First-principles data

rev-vdW-DF2 run on PbSnO2 (P4mm), sheet, 3 layers (remark: doubtful) finished: electron affinity = 5.56 eV
HSE06@PBE run on HfO2 (P42/nmc), (100) surface, 7.2 Å film finished: electron affinity = 1.54 eV [measured: HfO2 (phase not stated): electron affinity 2.7 eV]
RPBE run on MgZnSSe (P3m1), (11-20) surface, 4.1 Å film finished: electron affinity = 3.06 eV
DFT (PBEsol) run on monoclinic Al4GeO8(001) surface (#12), slab thickness = 22.7 Å finished: electron affinity = 4.56 eV
DFT-LDA run on alpha-cadmium sulfate(100) surface, slab thickness = 9.8 Å finished: electron affinity = 5.18 eV
DFT (PBEsol) run on orthorhombic Cd3SeTe2(010) surface (#44), slab thickness = 13.8 Å finished: electron affinity = 4.37 eV
DFT (PBE) run on trigonal CaZn2Sb2(10-11) surface (#164), slab thickness = 10.4 Å finished: electron affinity = 3.61 eV
PW91 run on arsenopyrite iron arsenic sulfide(001) surface, slab thickness = 5.3 Å (remark: doubtful) finished: electron affinity = 4.82 eV
HSE06@PBE run on LiAgF2 (I-42d), (110) surface, 9.2 Å film finished: electron affinity = 4.19 eV
r2SCAN meta-GGA run on Bi3SbSe6, sheet (remark: doubtful) finished: electron affinity = 4.93 eV
PBE0@PBE run on rhombohedral ordered InSe0.5S0.5 (#160), freestanding sheet, 1 layer thick (remark: doubtful) finished: electron affinity = 3.78 eV
PBE+D3 run on SbBN2 (R3m), (11-20) surface, 4.3 Å film (remark: doubtful: the cells may differ in a second way, such as a distortion that only some of them made, so their differences needn't come from the stated change) finished: electron affinity = 3.56 eV
DFT-LDA run on monoclinic ordered AlP0.25As0.25Sb0.5(010) surface (#8), slab thickness = 4.1 Å finished: electron affinity = 3.69 eV
HSE06 hybrid DFT run on tetragonal VNbO4(110) surface (#109), slab thickness = 7.0 Å (remark: doubtful: this k-mesh is coarse for a metal) finished: electron affinity = 4.33 eV
HSE06@PBE run on W4Te5Se3, sheet (remark: doubtful) finished: electron affinity = 3.00 eV
MS2 run on cadmium selenide, (110)-cut slab, approx. thickness 13 Å, Te instead of the outermost Se finished: electron affinity = 4.30 eV
BLYP+D3 run on rock-salt ZnO (Fm-3m), (110) surface, 9.2 Å film finished: electron affinity = 4.73 eV [measured: ZnO (phase not stated): electron affinity 4.1 eV (from conduction band level relative to vacuum)]
DFT (PBE) run on orthorhombic ordered Mg0.5Zn0.5Te(110) surface (#26), slab thickness = 3.9 Å finished: electron affinity = 3.17 eV
DFT-LDA run on HfZrO4 (Pmmn), (100) surface, 3.5 Å film finished: electron affinity = 2.77 eV
DFT (PBE) run on wurtzite ZnS (P63mc), (10-10) surface, 9.8 Å film finished: electron affinity = 3.59 eV [measured: ZnS (cubic, F-43m): electron affinity 3.9 eV (298 K)]
HSE06@PBE run on CdZnSeTe (P3m1), (11-20) surface, 6.4 Å film finished: electron affinity = 3.45 eV
revTPSS run on trigonal magnesium tin nitride(11-20) surface (#156), slab thickness = 8.6 Å finished: electron affinity = 4.78 eV
DFT-LDA run on tetragonal RhTaO4(110) surface (#109), slab thickness = 9.5 Å finished: electron affinity = 6.38 eV
revPBE+D3 run on zinc-blende GaAs (F-43m), (110) surface, 16.3 Å film finished: electron affinity = 3.83 eV [measured: electron affinity 4.07 eV (single crystal, (110) face, photoelectric threshold minus gap)]
DFT-LDA run on cubic magnesium oxide(110) surface (#225), slab thickness = 13.4 Å finished: electron affinity = 2.39 eV [measured: MgO (Fm-3m): electron affinity 1 eV]
HSE06 hybrid DFT run on ordered Sc2Se1.5Te1.5, neutral Se vacancy defect (VSe) (6-fold site) in a sheet, 20-atom host supercell finished: electron affinity = 4.42 eV
PBE+D3(BJ) run on Sb4S3Te3 (Cm), sheet, 3 layers (remark: doubtful) finished: electron affinity = 5.58 eV
DFT (PBEsol) run on rhombohedral PbSiGe2(11-20) surface (#160), slab thickness = 4.2 Å finished: electron affinity = 4.28 eV
DFT (PBE) run on hexagonal tungsten trioxide(11-20) surface (#191), slab thickness = 12.3 Å finished: electron affinity = 6.31 eV [measured: WO3 (P21/c): electron affinity 6.4 eV]
DFT (PBEsol) run on monoclinic BaSnS2(010) surface (#14), slab thickness = 6.0 Å finished: electron affinity = 1.99 eV
PBE0@PBE run on orthorhombic LiSbF2Br2(100) surface (#31), slab thickness = 5.9 Å finished: electron affinity = 3.05 eV
DFT-LDA run on rhombohedral PbTiBr6 (#146), freestanding sheet, 1 layer thick finished: electron affinity = 5.34 eV